compound & symmetry & method & interband ε2 (0.5 eV) & interband ε2 (0.75 eV) & interband ε2 (1 eV) & interband ε2 (1.25 eV) & interband ε2 (1.5 eV) & interband ε2 (2 eV) \\
\hline
Ba2AgSb3 & Fmmm & r2SCAN+rVV10 & 13 & 15 & 12 & 11 & 11 & 13 \\